At the HSE06 hybrid DFT level, wz-GaN with Sc on 50% of all cation sites, ordered into alternate cation layers along c (Ga24Sc24N48 supercell, cell shape and volume relaxed to zero stress) (remark: not checked against measurements) shows a c-axis longitudinal acoustic velocity with piezoelectric stiffening of 7.11 km s⁻¹.
According to DFT-LDA, wurtzite AlN doped with 16.7% La on the cation sites ((0001) film, in-plane biaxial strain +3%, a single quasi-random Al40La8N48 configuration) (remark: not checked against measurements) has a c-axis longitudinal acoustic velocity with piezoelectric stiffening of 8.22 km s⁻¹.
At the HSE06 hybrid DFT level, wurtzite Al0.75Sc0.25N with La on 2.08% of the cation sites (stress-free, one quasi-random Al35Sc12LaN48 cell) shows a c-axis longitudinal acoustic velocity with piezoelectric stiffening of 9.17 km s⁻¹.
According to r2SCAN+rVV10, B4 ZnO with 4.17% Se occupancy of the anion site (Zn48O46Se2 supercell, cell shape and volume relaxed to zero stress) (remark: not checked against measurements) has a c-axis longitudinal acoustic velocity with piezoelectric stiffening of 6.42 km s⁻¹.
According to GGA-PBEsol, wurtzite Al0.67Sc0.33N with La on 16.7% of the cation sites ((0001) film at -3% biaxial strain, one quasi-random Al24Sc16La8N48 cell) (remark: not checked against measurements) has a c-axis longitudinal acoustic velocity with piezoelectric stiffening of 7.41 km s⁻¹.
At the DFT-LDA level, wurtzite ZnO doped with 50% Mg on the cation sites (unstressed, disorder represented by a single Zn24Mg24O48 quasirandom cell) (remark: not checked against measurements) shows a c-axis longitudinal acoustic velocity with piezoelectric stiffening of 7.08 km s⁻¹.
According to r2SCAN+rVV10, Zn-Ti co-doped wurtzite AlN with 16.7% Zn and 16.7% Ti on the cation sites ((0001) film, in-plane biaxial strain +2%, a single quasi-random Al32Zn8Ti8N48 configuration) (remark: not checked against measurements) has a c-axis longitudinal acoustic velocity with piezoelectric stiffening of 8.61 km s⁻¹.
At the r2SCAN meta-GGA level, wurtzite GaN with Mg on 25% of the cation sites and Mo on 8.33% of the cation sites (stress-free, one quasi-random Ga32Mg12Mo4N48 cell) (remark: not checked against measurements; the gap is narrow, which makes responses unsure) shows a c-axis longitudinal acoustic velocity with piezoelectric stiffening of 7.37 km s⁻¹.
According to DFT-LDA, wurtzite GaN doped with 33.3% Gd on the cation sites (unstressed, disorder represented by a single Ga32Gd16N48 quasirandom cell) (remark: not checked against measurements) has a c-axis longitudinal acoustic velocity with piezoelectric stiffening of 5.84 km s⁻¹.
At the r2SCAN meta-GGA level, B4 ZnO with 4.17% S occupancy of the anion site (Zn48O46S2 supercell, cell shape and volume relaxed to zero stress) (remark: not checked against measurements) shows a c-axis longitudinal acoustic velocity with piezoelectric stiffening of 6.46 km s⁻¹.
At the r2SCAN+rVV10 level, wurtzite GaN doped with 8.33% Sc on the cation sites ((0001) film, in-plane biaxial strain -3%, a single quasi-random Ga44Sc4N48 configuration) (remark: not checked against measurements) shows a c-axis longitudinal acoustic velocity with piezoelectric stiffening of 8.35 km s⁻¹.
At the r2SCAN+rVV10 level, Li-Si co-doped wurtzite AlN with 2.08% Li and 4.17% Si on the cation sites (unstressed, disorder represented by a single Al45Si2LiN48 quasirandom cell) shows a c-axis longitudinal acoustic velocity with piezoelectric stiffening of 11.11 km s⁻¹.
At the GGA-PBEsol level, Mg-Si co-doped wurtzite Al0.67Sc0.33N with 8.33% Mg and 8.33% Si on the cation sites (unstressed, disorder represented by a single Al24Sc16Si4Mg4N48 quasirandom cell) shows a c-axis longitudinal acoustic velocity with piezoelectric stiffening of 8.23 km s⁻¹.
According to r2SCAN meta-GGA, Zn-Zr co-doped wurtzite GaN with 16.7% Zn and 16.7% Zr on the cation sites ((0001) film, in-plane biaxial strain +2%, a single quasi-random Ga32Zn8Zr8N48 configuration) (remark: not checked against measurements) has a c-axis longitudinal acoustic velocity with piezoelectric stiffening of 6.76 km s⁻¹.
At the GGA-PBEsol level, Be-Si co-doped wurtzite GaN with 16.7% Be and 16.7% Si on the cation sites (unstressed, disorder represented by a single Ga32Be8Si8N48 quasirandom cell) (remark: not checked against measurements) shows a c-axis longitudinal acoustic velocity with piezoelectric stiffening of 8.64 km s⁻¹.
At the DFT-LDA level, wurtzite AlN doped with 8.33% Sc on the cation sites ((0001) film, in-plane biaxial strain -1%, a single quasi-random Al44Sc4N48 configuration) (remark: not checked against measurements) shows a c-axis longitudinal acoustic velocity with piezoelectric stiffening of 10.49 km s⁻¹.